Simulation summary

compound & space group & method & birefringence & refractive index & lab value \\
\hline
calcite-type AlBO$_{3}$ & - & r2SCAN, of the electrons alone, at long wavelengths & 0.073 & 1.743 & - \\
KTlTe$_{2}$ & #187 & r2SCAN, of the electrons alone, at long wavelengths & 0.547 & 2.510 & - \\
Zr$_{5}$Ti$_{9}$S$_{28}$ & #12 & r2SCAN, of the electrons alone, at long wavelengths & 1.313 & 3.470 & - \\
K$_{8}$Li$_{6}$Be$_{6}$GeF$_{30}$ & #143 & r2SCAN, of the electrons alone, at long wavelengths & 0.003 & 1.352 & - \\
Na$_{2}$Se$_{2}$ & #194 & r2SCAN, of the electrons alone, at long wavelengths & 0.536 & 2.248 & - \\
orthorhombic TlF & Pbcm & r2SCAN, of the electrons alone & 0.055 & 2.110 & refractive index 2.055 (at 589 nm) \\
KYHgTe3 & Cmcm & r2SCAN, of the electrons alone, at long wavelengths & 0.485 & 2.688 & - \\
KNaCl$_{2}$ & #74 & r2SCAN, of the electrons alone, at long wavelengths & 0.004 & 1.533 & - \\
Ba$_{2}$CaI$_{3}$Cl$_{3}$ & #157 & r2SCAN, of the electrons alone, at long wavelengths & 0.008 & 1.910 & - \\
Ba$_{3}$La$_{9}$AsSe$_{15}$ & #146 & r2SCAN, of the electrons alone, at long wavelengths & 0.006 & 2.841 & - \\
Na$_{2}$SrSnS$_{4}$ & #42 & r2SCAN, of the electrons alone, at long wavelengths & 0.008 & 2.158 & - \\
ZnSO$_{4}$ & #63 & r2SCAN, of the electrons alone & 0.030 & 1.712 & ZnSO4 (Pnma): refractive index 1.658 (298 K) \\